DFT results

Compound & Space group & System & Method & Remark & Result \\
\hline
CrRu2ZnGa & Pmmn & - & optB86b-vdW & doubtful: it includes the strain energy of another functional's geometry & E_form -0.04 eV/atom \\
Mg6SnSiNF & F-43m & - & DFT (r2SCAN) & - & lattice constant a 8.688 Å; mass density 3.298 g/cm³; average nearest-neighbor distance ⟨d_NN⟩ 2.302 Å; minimum first-shell coordination distance d_min of Mg 2.088 Å; maximum distance from Mg to its first-shell neighbors 2.256 Å \\
Na2AgBiS4 & P2 & - & PET-OMAD-S (machine-learned potential) & - & VRH shear modulus G 17.52 GPa; Young's modulus E in the Hill approximation 44.86 GPa; highest zone-center phonon frequency of the computed cell 300.5 cm⁻¹; ν_H 0.280; longitudinal sound speed in the polycrystalline material 3.482 km s⁻¹; polycrystalline shear wave velocity 1.924 km s⁻¹ \\
Pd7Pb & Fm-3m & at the lattice parameters of Ag7Pb & hybrid DFT (HSE06) & - & average DOS within approximately ±0.2 eV of the Fermi level 0.935 states/eV per atom; stiffness matrix element C11 43.18 GPa; stiffness matrix element C12 43.11 GPa; stiffness matrix element C44 21.58 GPa \\